Calculated properties

Within r2SCAN+rVV10, a shorted parallel-plate capacitor made of (0001)-oriented WZ Al<sub>0.67</sub>Sc<sub>0.33</sub>N and (111)-oriented, titanium-terminated TiN electrodes (8 cation planes thick, ordered alloy with zigzag chains of the rarer cation, rock-salt TiN strained to fit the film, single domain, with Ga in place of all the outermost cations at its top interface, polarized away from the top interface) (remark: not checked against measurements; the electrode is strained by up to 5.6%; an interface reacted) is found to have an ε<sub>zz</sub> at the film center (relative to bulk at the same in-plane lattice) of 1.6 %.
Within r2SCAN+rVV10, a shorted capacitor of tetragonal (P4mm) PbZr0.5Ti0.5O3 (001) between Ir(001) electrodes (17 cation planes thick, ending in (Zr,Ti)O2, ordered alloy, fcc Ir strained to fit the film, abrupt single-domain model) (remark: not checked against measurements) is found to have an ε<sub>zz</sub> at the film center (relative to bulk at the same in-plane lattice) of -0.7 % and a mean out-of-plane polar cation–anion off-centring in the bulk material of 0.42 Å.